Task: estimate the r²SCAN result for the (001) surface of BaPt4Si4 (space group I4/m) (9.2 Å film).
Answer: average nearest-neighbor distance 2.485 Å, vertical distance between the film's topmost and bottommost nuclei 7.785 Å and shortest interatomic distance d$_{min}$ 2.348 Å

Task: estimate the r²SCAN result for a neutral V$_\text{S}$ center (site 2 of 3) in BeZn$_{5}$S$_{3}$Se$_{3}$ (space group Cm) (periodic cell with 36 atoms).
Answer: computed widest gap in the density of states around E$_{F}$ 2.163 eV and computed gap between the highest occupied and lowest unoccupied levels 2.163 eV

Task: estimate the PBEsol+DMFT result for a (110)-oriented Hf$_{2}$Zr$_{2}$VN$_{5}$ surface (space group C2/m) (11.9 Å thick film).
Answer: computed band gap 0.00 eV

Task: estimate the GGA-PBEsol result for Ge3Si3C2 (space group Pm).
Answer: R(589 nm) 40.70 %, RI at 589 nm 4.226, extinction coefficient k at 589 nm 1.093, RI at 193 nm 1.223 and extinction coefficient k at 193 nm 2.770

Task: estimate the DFT-LDA result for an atomically thin sheet of ordered W$_{0.5}$Mo$_{0.5}$S$_{1.5}$Se$_{0.5}$ (space group Pm) (layer count 1) (remark: doubtful).
Answer: E$_{vac}$ − E$_{VBM}$ 6.13 eV

Q: What does r²SCAN give for dimagnesium silicate (space group Fddd)?
A: The formation enthalpy is -2.98 eV/atom.
In the lab, Mg2SiO4 (forsterite, Pnma) shows a formation enthalpy of -2174.4 kJ/mol (298 K, assessed for consistency with phase equilibria).

Q: What does r²SCAN give for a Nb$_\text{Mo}$ center in MoInF$_{6}$ (space group R-3) (on 1 of 4 sublattice sites) (remark: doubtful: two programs disagree under PBEsol)?
A: The energy of substitution is -1.38 eV.

Task: estimate the HSE result for a (001)-oriented HfTi$_{2}$Sb surface (space group Cmcm) (5.9 Å thick film).
Answer: computed band gap 0.00 eV

Task: estimate the HISS result for a (110)-oriented PtPdTe$_{4}$ surface (space group C2/m) (7.9 Å thick film).
Answer: near-Fermi-level density of states (DOS, window half-width ≈ 0.2 eV) 0.259 states/eV per atom

Task: estimate the r²SCAN result for Mo$_{6}$Ag (space group Fmmm).
Answer: average volume per atom 15.8 Å³ per atom

Task: estimate the vdW-DF2 result for a (100)-oriented ordered In$_{0.8}$Ga$_{0.2}$P surface (space group I-4m2) (8.2 Å thick film).
Answer: E$_{vac}$ − E$_{VBM}$ 5.51 eV

Task: estimate the PET-OMAD-S (machine-learned potential) result for the (11-20) surface of PtAgBi2 (space group P-3m1) (8.9 Å film).
Answer: surface energy per unit area 0.72 J/m²

Task: estimate the GGA-PBEsol result for a (001)-oriented LaZn$_{2}$In surface (space group Pmma) (15.3 Å thick film).
Answer: work function 3.55 eV

Q: What does HSE give for Ge substituting for Bi in Cs4Au2AsBi (space group Amm2) (1 in 4)?
A: The unit cell dimension a is 7.200 Å, the b-axis length is 11.46 Å, the c is 7.935 Å, the avg. dopant–NN distance (2 neighbors) is 2.504 Å and the relative change in mean atomic volume is -1.429 %.

Q: What does GGA-PBEsol give for a Bi$_\text{Nb}$ center in a sheet of niobium(IV) sulfide (on 1 of 12 sublattice sites)?
A: The energy of substitution is 3.62 eV.

Task: estimate the r²SCAN result for a (001)-oriented CrAg$_{8}$ surface (space group I4/mmm) (8.1 Å thick film).
Answer: work function 4.09 eV

Q: What does GGA-PBEsol give for BeMg2Te2Se (space group Cm)?
A: The harmonic average of the effective mass of holes over crystal directions is 0.447 m₀.

Q: What does rev-vdW-DF2 give for Lu$_{2}$SnCl$_{2}$ (space group P-3m1)?
A: The average volume per atom is 26.5 Å³ per atom.

Task: estimate the HSE result for Rh$_{3}$Pb (space group Fmmm).
Answer: Debye temperature from elastic constants 244.5 K

Q: What does GGA-PBEsol give for ordered Hf$_{1.5}$Zr$_{0.5}$O (space group Imma)?
A: The average volume per atom is 15.2 Å³ per atom.

Task: estimate the WC result for an Ag$_\text{Pt}$ center in LaPtPdIn (space group P-6m2) (on 1 of 8 sublattice sites).
Answer: near-Fermi-level density of states (DOS, window half-width ≈ 0.4 eV) 0.509 states/eV per atom

Q: What does WC give for a Pb$_\text{In}$ center in Au$_{6}$In (space group P4/mmm) (on 1 of 4 sublattice sites) (remark: doubtful: it includes the strain energy of another functional's geometry)?
A: The energy of substitution is 1.30 eV.

Task: estimate the r²SCAN+rVV10 result for RhNiZn$_{2}$ (space group Fm-3m) (remark: doubtful: it includes the strain energy of another functional's geometry).
Answer: formation enthalpy -0.36 eV/atom

Task: estimate the r²SCAN result for a (11-20)-oriented CaPdZnGa surface (space group R3m) (4.3 Å thick film).
Answer: work function 3.87 eV